1. GaAlSb2 in Cm, (010) surface, 11.0 Å film: DFT (PBEsol) (remark: doubtful: it includes the strain energy of another functional's geometry) surface energy 0.5 J/m²
2. Ti2MoNi in Fm-3m, No. 225, neutral Ti antisite on the Ni site, simulation box of 32 atoms: DFT (PBEsol) density of states within about 0.4 eV of the Fermi level 0.763 states/eV per atom
3. SnGe2Sb2Te6 in Cm, No. 8, Cu substituting for Ge (site 1 of 2), 1/6 substitution: rVV10 substitution energy 0.4 eV
4. LaYNb2O8 in C2, Ti substituting for Nb (site 2 of 2), 1 in 4: DFT (LDA) (remark: doubtful: the moment doesn't fit the electron count, so bands are partly filled on this k-mesh) computed widest gap near the Fermi level 3.414 eV, computed gap between filled and empty levels 0.000 eV
5. Sr3As4 in Fdd2, No. 43: PBE+D3(BJ) computed band gap 0.6 eV
6. (11-20)-oriented InAlAsSb surface in R3m, No. 160, thickness t = 4.3 Å: revPBE+D3 ionization potential 4.9 eV
7. (11-20)-oriented MnFeTe2 surface in P-3m1, No. 164, thickness t = 6.2 Å: DFT (PBE) work function 4.5 eV
8. Sc3CuS3Se2 in P-62m: DFT (PBE) formation energy -1.2 eV per atom
9. CsNa2 in P63/mmc: DFT (LDA) volume 49 Å³ per atom
10. ScBiSb2Se2Te4, ultrathin sheet: MACE-MPA-0 (machine-learned potential) formation energy -0.5 eV per atom
11. 3R-NbS2 in R3m, No. 160, ultrathin sheet, 1 layer thick: DFT (PBE) work function 6.1 eV
12. VNbO5 in Pmc21: DFT (PBE) density 3.303 g/cm³, mean distance to the nearest neighbour 1.774 Å, lattice constant a 3.437 Å, lattice constant b 5.484 Å, lattice constant c 11.94 Å, mean distance from V to its 5 nearest neighbours 1.829 Å